Calculated properties

| crystal | space group | case | theory | remark | result |
|---|---|---|---|---|---|
| NbTi4ZrN6 | P3m1 | - | PET-OMAD-S (machine-learned potential) | - | lowest zone-centre optic mode frequency (negative when imaginary) 101.4 1/cm |
| Hf4PtAg | P4/mmm | - | HISS | - | lowest zone-centre optic mode frequency (negative when imaginary) 61.16 1/cm |
| hcp Ru | P63/mmc | -2% [1-100] uniaxial strain | r²SCAN | doubtful: the k-mesh, or the interpolation on it, may be too coarse | lowest zone-centre optic mode frequency (negative when imaginary) 193.9 1/cm |
| K2SeI4 | I4/mmm | - | GGA-PBEsol | - | lowest zone-centre optic mode frequency (negative when imaginary) 28.51 1/cm; ⟨ε_∞⟩ 4.587; mean long-wavelength refractive index 2.142 |
| LiAg2In3O6 | C2/m | - | GGA-PBEsol | - | lowest zone-centre optic mode frequency (negative when imaginary) 60.49 1/cm |
| Ta2NbSn2 | P4/mbm | - | PET-OMAD-S (machine-learned potential) | - | lowest zone-centre optic mode frequency (negative when imaginary) 29.80 1/cm |
| InPdPtSc | F-43m | ε_biax = -1.2% in the (111) plane | HSE | - | lowest zone-centre optic mode frequency (negative when imaginary) 76.43 1/cm |
| Pd2Cl5F3 | Cm | - | CHGNet 0.3.0 (machine-learned potential) | - | lowest zone-centre optic mode frequency (negative when imaginary) 32.92 1/cm |
| NiLaCa | Cmcm | - | r²SCAN | - | lowest zone-centre optic mode frequency (negative when imaginary) 47.48 1/cm |
| CdI2-type VI2 | - | +3% axial strain along [1-100] at fixed cross-section | rVV10 | - | lowest zone-centre optic mode frequency (negative when imaginary) 84.50 1/cm |
| Ga2PbBr6 | R3 | -3% biaxial strain in the (0001) plane | rVV10 | - | lowest zone-centre optic mode frequency (negative when imaginary) 26.21 1/cm |
| InZnRbBr6 | P312 | - | PET-OMAD-S (machine-learned potential) | - | lowest zone-centre optic mode frequency (negative when imaginary) 41.13 1/cm |
| Hg3Zn4Te7 | I-4m2 | - | GGA-PBEsol | - | lowest zone-centre optic mode frequency (negative when imaginary) 14.51 1/cm; isotropic average of the lattice thermal conductivity tensor at room temperature 2.267 W m⁻¹ K⁻¹; κ_ph(300 K) perpendicular to the c axis 2.675 W m⁻¹ K⁻¹; κ_l,avg (300 K, no isotope scattering) 2.289 W m⁻¹ K⁻¹ |
| Ti3N | Cmmm | - | HSEsol | - | lowest zone-centre optic mode frequency (negative when imaginary) 173.2 1/cm |
| Ni2TiSi2 | I4/mmm | - | HSEsol | - | lowest zone-centre optic mode frequency (negative when imaginary) 157.4 1/cm |
| GaIn3Cd2O8 | R-3m | - | r²SCAN | - | lowest zone-centre optic mode frequency (negative when imaginary) 89.67 1/cm; isotropic average of the lattice thermal conductivity tensor at room temperature 12.72 W m⁻¹ K⁻¹; κ_ph(300 K) perpendicular to the c axis 13.01 W m⁻¹ K⁻¹; lattice thermal conductivity parallel to c (300 K) 12.13 W m⁻¹ K⁻¹; κ_l,avg (300 K, no isotope scattering) 12.83 W m⁻¹ K⁻¹ |
| Ga3InAsSb3 | R3m | ε_biax = -3% in the (0001) plane | r²SCAN | - | lowest zone-centre optic mode frequency (negative when imaginary) 31.49 1/cm |
| Zr2N2Se | P63/mmc | -1% biaxial strain in the (0001) plane | HSE | - | lowest zone-centre optic mode frequency (negative when imaginary) 73.19 1/cm |
| Pd3ScMg2 | P4/mmm | +3% [110] uniaxial strain | HSE | - | lowest zone-centre optic mode frequency (negative when imaginary) 78.50 1/cm |
| InKS | Pnma | - | r²SCAN | - | lowest zone-centre optic mode frequency (negative when imaginary) -122.9 1/cm |
| Be4MgSSe4 | I-4m2 | - | r²SCAN | - | lowest zone-centre optic mode frequency (negative when imaginary) 65.05 1/cm |
| 2H-BaNiO3 | P63/mmc | -2% uniaxial strain along [0001] | HSE | - | lowest zone-centre optic mode frequency (negative when imaginary) 38.29 1/cm |
| SnCsH | Ama2 | - | AM05 | - | lowest zone-centre optic mode frequency (negative when imaginary) 35.47 1/cm |
| Li2NaAuO | P4/mmm | - | MACE-MPA-0 (machine-learned potential) | - | lowest zone-centre optic mode frequency (negative when imaginary) 50.04 1/cm |